Y$_2$Se$_2$S [#71] by r2SCAN → r2SCAN phonon thermal conductivity in the a direction at 300 K from Boltzmann transport theory 10.01 W/m·K, b-axis lattice thermal conductivity at 300 K from the Boltzmann transport equation with r2SCAN 8.43 W/m·K, κ$_{ph}$ ∥ c (300 K, BTE, r2SCAN) 4.32 W/m·K, phonon mean-free-path at a normalised accumulated thermal conductivity of 0.5 at 300 K (Peierls–Boltzmann equation, r²SCAN) 40.4 nm, direction-averaged phonon thermal conductivity of the isotopically pure crystal at 300 K from the Boltzmann transport equation with r2SCAN 7.70 W/m·K, 4-phonon to total scattering rate ratio for heat-carrying modes (phonon BTE, r2SCAN, 300 K) 7.3 %
MgSnAsP [I212121], (100) surface by r2SCAN+rVV10 → surface formation energy 0.9 J/m2